| compound | case | method | remark | result |
|---|---|---|---|---|
| otherwise unpassivated Ge(001)-(2×1) | reaction SiH3* → SiH2* + H* (decomposition of an adsorbed fragment; the group's H moves to a surface Ge atom that is bonded to its site, and its Si atom bonds to a surface Ge atom that is bonded to its site) at neighbouring atoms of two dimers in one row (Ge-SiH3 and Ge-H), surface supercell of 2.56 nm² | HSE06-D3(BJ)//r2SCAN+rVV10 | r2SCAN+rVV10 missed its lab check on barriers; a state with two lone dangling bonds may have a lower, spin-polarized form | reaction barrier 0.62 eV; reverse barrier 0.53 eV |
| amorphous SiO2 with 4.1 OH per nm², carrying the product of O-H* + Ru(dmpd)2 → O-Ru(dmpd)* + Hdmpd | reaction Ru(dmpd)* + H2 → RuH* + Hdmpd, 1.45 nm² cell | rev-vdW-DF2//r2SCAN+rVV10 | not checked against measurements; a spin crossing wasn't calculated; one patch of a glass that a learned potential made; the precursor's own reaction is doubtful; the slab has a lower form | activation energy Ea referenced to the adsorbed state 0.40 eV; ETS − E(separated reactants) -0.12 eV |